Simulation summary

When orthorhombic NiSi(001) on tetragonal ZnF₂(100) is calculated with r²SCAN+rVV10, the shortest nearest-neighbor distance across the interface is 1.64 Å and the potential step due to the interface dipole is -1.33 eV.
When rhombohedral Ba₃TiO₄(O₂) (R3c, rhombohedral) is calculated with r2SCAN, the lattice mismatch strain on Si(111) (best symmetry-preserving match) is 4.4 %, the area of the smallest cell lattice-matched to silicon (111) to within 2% is 103 Å², the in-plane strain for the best simple symmetry-conserving match to the silicon (111) substrate is 4.4 % and the lattice mismatch strain with Si(111) at the best simple match is 4.4 %.
When a HfS₂/BiOI heterobilayer is calculated with r²SCAN+rVV10, the E_bind is 12.4 meV/Å^2, the interfacial distance is 3.55 Å and the interface dipole barrier is 0.0842 eV.
When P-3m1 CaO2H2(0001) on P-3m1 SrMg2N2(0001) is calculated with r²SCAN+rVV10, the ideal work of separation (W_sep) is 1.73 J/m2, the shortest nearest-neighbor distance across the interface is 1.03 Å and the potential step due to the interface dipole is -0.445 eV.
When hexagonal Ti(0001) on cubic BeS(110) is calculated with r²SCAN+rVV10 (remark: this method failed a lab check: work of separation), the ideal work of separation (W_sep) is 2.06 J/m2.
When hexagonal ZrB₂(0001) on hexagonal AlN(0001)B, fit 2 is calculated with r²SCAN+rVV10, the shortest nearest-neighbor distance across the interface is 2.48 Å and the potential step due to the interface dipole is 1.21 eV.
We ran r²SCAN+rVV10 on TiAl(101) on a polar orthorhombic hafnia-type ZrO₂(210) substrate (remark: this method failed a lab check: a work of adhesion's change between two substrates) and found that its separation work is 1.94 J/m2, its work of adhesion (limited to the metal's work of cohesion) is 1.94 J/m2 and its angle of contact is 93.0 °.
When MAX-phase Ti₂AlN(101̄0) on zinc-blende AlSb(110) is calculated with r²SCAN+rVV10 (remark: this method failed a lab check: work of separation), the ideal work of separation (W_sep) is 1.06 J/m2.
When bcc Nb(111)/rhombohedral RbYS₂(0001) is calculated with r²SCAN+rVV10 with HSE06 band edges (remark: this method failed a lab check: a barrier's change between two metals on one substrate), the n-type Schottky barrier height is 2.88 eV and the p-type Schottky barrier height is 0.343 eV.
When tetragonal Hf₂Si(211)/cubic CaS(100), fit 2 is calculated with r²SCAN+rVV10 with HSE06 band edges (remark: this method failed a lab check: a barrier's change between two metals on one substrate), the n-type Schottky barrier height is 0.380 eV and the p-type Schottky barrier height is 3.02 eV.
We ran r²SCAN+rVV10 on P21/m HfTe3(10-1) on Fd-3m La2Zr2O7(110) (remark: this method failed a lab check: work of separation) and found that its ideal work of separation (W_sep) is 0.861 J/m2.
We ran r²SCAN+rVV10 on cubic AlP(110) on tetragonal CuGaS₂(101), fit 2 and found that its ideal work of separation (W_sep) is 0.853 J/m2, its shortest nearest-neighbor distance across the interface is 2.15 Å and its potential step due to the interface dipole is -0.264 eV.